Q: What does PBEsol ΔSCF on r2SCAN geometries give for a F–vacancy defect pair (F_O–V_O) in bixbyite yttrium(III) oxide (charge +1, atom: Y with 4 O at 2.22 to 2.30 Å and 1 F at 2.35 Å, 2.3 Å from the defect) (remark: such values missed their lab check, which had only other elements)?
A: The Y 3d core-level shift relative to the same site in the perfect crystal is 0.15 eV and the ΔE_B(Y 3d) relative to the perfect-crystal Y site average is 0.12 eV.